With PBEsol, we obtain for NaMnAs in P4/nmm (+4.5% shear strain between [110] and [001]) a calculated band gap of 0.4 eV.
With PBE, we obtain for WO₃ in Cmcm (+3.6% uniaxial strain along [001]) an energy relative to the unstrained cell of 20.30 meV/atom and a uniaxial stress, positive in tension of 13.11 GPa.